First-principles data

We ran optB86b-vdW on a L12 TiZn3(111) slab (film thickness 4.5 Å) (remark: doubtful) and found that its density of states within about 0.2 eV of the Fermi level is 0.673 states/eV per atom.
When a Cr2AsSb(11-20) slab in #187 (film thickness 5.7 Å) is calculated with BLYP, the density of states within about 0.2 eV of the Fermi level is 0.549 states/eV per atom, the spin polarisation near the Fermi level is 51.71 % and the largest spin moment on one atom is 3.379 μB.
We ran PBE+D3(BJ) on an atomically thin sheet of 1T-TaSe2 (2 layers thick) and found that its density of states within about 0.2 eV of the Fermi level is 0.532 states/eV per atom.
When a NiSnSb2(11-20) slab in #160 (film thickness 6.3 Å) is calculated with PBE, the density of states within about 0.2 eV of the Fermi level is 0.729 states/eV per atom.
When the (11-20) surface of Au3AgIn in P3m1 (4.6 Å film) is calculated with PBE (remark: doubtful), the density of states within about 0.2 eV of the Fermi level is 0.280 states/eV per atom.
When a Ti(10-10) slab in #191 (film thickness 14.5 Å) is calculated with PBE, the density of states within about 0.2 eV of the Fermi level is 1.206 states/eV per atom.
We ran PBEsol on an AuAlSn2(11-20) slab in #164 (film thickness 6.8 Å) and found that its density of states within about 0.2 eV of the Fermi level is 0.478 states/eV per atom.
When a EuO(110) slab in #225 (film thickness 3.5 Å) is calculated with PBEsol (remark: doubtful), the density of states within about 0.2 eV of the Fermi level is 1.020 states/eV per atom and the spin polarisation near the Fermi level is 86.38 %.
We ran LDA on a 1T-NiTe2(10-10) slab in #164 (film thickness 13.3 Å) (remark: doubtful) and found that its density of states within about 0.2 eV of the Fermi level is 0.593 states/eV per atom.
We ran PBE on the (0001) surface of Pb3Sn in P63/mmc (8.5 Å film) and found that its density of states within about 0.2 eV of the Fermi level is 0.909 states/eV per atom.
When a BaCuSbF(100) slab in #129 (film thickness 9.0 Å) is calculated with PBEsol+D3(BJ), the density of states within about 0.2 eV of the Fermi level is 0.537 states/eV per atom.
When a LaNiBN(100) slab in #129 (film thickness 3.7 Å) is calculated with r²SCAN, the density of states within about 0.2 eV of the Fermi level is 0.519 states/eV per atom.
We ran PBEsol on TaNbTc2 in Fm-3m (remark: doubtful) and found that its density of states within about 0.2 eV of the Fermi level is 0.309 states/eV per atom.
We ran PBE on the (10-11) surface of Co6MoSi6 in P6/mmm (11.0 Å film) and found that its density of states within about 0.2 eV of the Fermi level is 0.757 states/eV per atom.
We ran rVV10 on an atomically thin sheet of PdTa2S5Se in #8 (1-layer) (remark: doubtful: the k-mesh, or the interpolation on it, may be too coarse) and found that its density of states within about 0.2 eV of the Fermi level is 0.144 states/eV per atom.
We ran LDA on a sheet of VSe2 in P-3m1 (2 layers) and found that its density of states within about 0.2 eV of the Fermi level is 0.811 states/eV per atom.